{"formula": "KMo2AsTe", "sg": "P-6m2", "xc": "r2SCAN+rVV10", "crystal density [g/cc]": 4.97, "ΔE vs. competing phases [meV atom⁻¹]": 175, "energy of cohesion [eV per atom]": 4.12, "density of states at the Fermi level [per eV per atom]": 0.63}
{"formula": "Na2CrF4", "sg": "P21/c", "xc": "r2SCAN+U", "crystal density [g/cc]": 3.26, "ΔE vs. competing phases [meV atom⁻¹]": 68}
{"formula": "Rb9Ni8O17", "sg": "Cm", "xc": "r2SCAN+U", "crystal density [g/cc]": 3.67, "ΔE vs. competing phases [meV atom⁻¹]": 25, "density of states at the Fermi level [per eV per atom]": 0.21}
{"formula": "RbSrCoH6", "sg": "P63mc", "xc": "PBE", "crystal density [g/cc]": 3.53, "ΔE vs. competing phases [meV atom⁻¹]": -58, "energy of cohesion [eV per atom]": 2.67}
{"formula": "ScTiCo2", "sg": "Fm-3m", "xc": "r²SCAN", "crystal density [g/cc]": 6.10, "energy of cohesion [eV per atom]": 4.88, "density of states at the Fermi level [per eV per atom]": 0.36}
{"formula": "LiLuCr2O8", "sg": "I-4", "xc": "r²SCAN", "crystal density [g/cc]": 5.13, "ΔE vs. competing phases [meV atom⁻¹]": 36, "energy of cohesion [eV per atom]": 5.28}
{"formula": "V3AsN", "sg": "Cmcm", "xc": "r²SCAN", "crystal density [g/cc]": 6.62, "energy of cohesion [eV per atom]": 5.19, "density of states at the Fermi level [per eV per atom]": 0.599}
{"formula": "CuZr6N3", "sg": "P-31m", "xc": "rev-vdW-DF2", "crystal density [g/cc]": 6.74, "ΔE vs. competing phases [meV atom⁻¹]": 204, "density of states at the Fermi level [per eV per atom]": 0.55}
{"formula": "Rb2FeCl6", "sg": "I4/mmm", "xc": "PBE", "crystal density [g/cc]": 2.82, "energy of cohesion [eV per atom]": 2.96}
{"formula": "TlAuCl2", "sg": "Pnma", "xc": "r2SCAN+rVV10", "crystal density [g/cc]": 7.34, "energy of cohesion [eV per atom]": 2.97}
{"formula": "KOsWO6", "sg": "Ima2", "xc": "r2SCAN+rVV10", "crystal density [g/cc]": 6.34, "ΔE vs. competing phases [meV atom⁻¹]": 33, "energy of cohesion [eV per atom]": 5.78}
{"formula": "Sr2Sn", "sg": "Fm-3m", "xc": "r²SCAN", "crystal density [g/cc]": 3.80, "ΔE vs. competing phases [meV atom⁻¹]": 16, "energy of cohesion [eV per atom]": 3.02, "observed": "Sr2Sn (NiSiTi type, Pnma): density 4.29 g/cm³ (X-ray diffraction)"}
{"formula": "RuP4", "sg": "C2/c", "xc": "r2SCAN+rVV10", "crystal density [g/cc]": 4.83, "ΔE vs. competing phases [meV atom⁻¹]": 44, "energy of cohesion [eV per atom]": 4.67, "observed": "RuP4 (r (CdP4 type), P21/c): density 4.86 g/cm³ (298 K, X-ray density)"}
{"formula": "WRu", "sg": "P4/mmm", "xc": "r²SCAN", "crystal density [g/cc]": 15.80, "energy of cohesion [eV per atom]": 6.83}
{"formula": "ZrHgAs2", "sg": "P-4m2", "xc": "r²SCAN", "crystal density [g/cc]": 6.44, "ΔE vs. competing phases [meV atom⁻¹]": 408, "energy of cohesion [eV per atom]": 3.28, "density of states at the Fermi level [per eV per atom]": 0.02}
{"formula": "MgH2F4", "sg": "Fdd2", "xc": "r2SCAN+rVV10", "crystal density [g/cc]": 2.79, "ΔE vs. competing phases [meV atom⁻¹]": 18, "energy of cohesion [eV per atom]": 4.03}
{"formula": "YBeSi", "sg": "I4_1md", "xc": "r²SCAN", "crystal density [g/cc]": 3.98, "energy of cohesion [eV per atom]": 4.88, "density of states at the Fermi level [per eV per atom]": 0.39}
{"formula": "Mn2RuPt9", "sg": "P-3m1", "xc": "r²SCAN", "crystal density [g/cc]": 18.08, "ΔE vs. competing phases [meV atom⁻¹]": 16, "energy of cohesion [eV per atom]": 5.66, "density of states at the Fermi level [per eV per atom]": 0.64}
{"formula": "FeNiSi2", "sg": "P2_1", "case": "treated as non-magnetic", "xc": "r²SCAN", "crystal density [g/cc]": 6.59, "energy of cohesion [eV per atom]": 5.05, "density of states at the Fermi level [per eV per atom]": 0.057}
{"formula": "AlS", "sg": "R3m", "xc": "r2SCAN+rVV10", "crystal density [g/cc]": 2.25, "ΔE vs. competing phases [meV atom⁻¹]": 39, "energy of cohesion [eV per atom]": 4.42}
{"formula": "LuAlF6", "sg": "Cmmm", "xc": "r²SCAN", "crystal density [g/cc]": 4.78, "ΔE vs. competing phases [meV atom⁻¹]": 78, "energy of cohesion [eV per atom]": 5.70}
{"formula": "Ac2O2(NO3)I", "sg": "Pc", "case": "treated as non-magnetic", "xc": "r2SCAN+rVV10", "crystal density [g/cc]": 6.88, "energy of cohesion [eV per atom]": 5.42}
{"formula": "KInBr2", "sg": "Cmcm", "xc": "r2SCAN+rVV10", "crystal density [g/cc]": 3.92, "ΔE vs. competing phases [meV atom⁻¹]": 25, "energy of cohesion [eV per atom]": 2.97}
{"formula": "Ba6Fe2O9", "sg": "Cmmm", "xc": "r2SCAN+U", "crystal density [g/cc]": 5.98, "ΔE vs. competing phases [meV atom⁻¹]": 8}
{"formula": "SiH2F2·H2O", "sg": "P2_1", "xc": "r2SCAN+D4", "crystal density [g/cc]": 1.50}
{"formula": "Rb2ZnTe2", "sg": "Ibam", "xc": "r²SCAN", "crystal density [g/cc]": 4.17, "energy of cohesion [eV per atom]": 2.56}
{"formula": "YCuGe", "sg": "P6_3/mmc", "xc": "r²SCAN", "crystal density [g/cc]": 6.51, "ΔE vs. competing phases [meV atom⁻¹]": -60, "energy of cohesion [eV per atom]": 4.73, "density of states at the Fermi level [per eV per atom]": 0.31}
{"formula": "MgGa2Te4", "sg": "I-4", "xc": "PBE", "crystal density [g/cc]": 4.78, "ΔE vs. competing phases [meV atom⁻¹]": -7, "energy of cohesion [eV per atom]": 2.83}
{"formula": "Ti2Mo", "sg": "I4/mmm", "xc": "r²SCAN", "crystal density [g/cc]": 6.42, "energy of cohesion [eV per atom]": 5.04, "density of states at the Fermi level [per eV per atom]": 1.216}
{"formula": "CsRbTe", "sg": "P4/nmm", "xc": "PBE", "crystal density [g/cc]": 3.67, "ΔE vs. competing phases [meV atom⁻¹]": 23, "energy of cohesion [eV per atom]": 2.31}
{"formula": "K2FeF4", "sg": "I4/mmm", "xc": "r2SCAN+U", "crystal density [g/cc]": 3.11, "ΔE vs. competing phases [meV atom⁻¹]": -5}
{"formula": "MnSbS", "sg": "P2_1/c", "case": "treated as non-magnetic", "xc": "PBE", "crystal density [g/cc]": 6.71, "energy of cohesion [eV per atom]": 3.51, "density of states at the Fermi level [per eV per atom]": 0.55}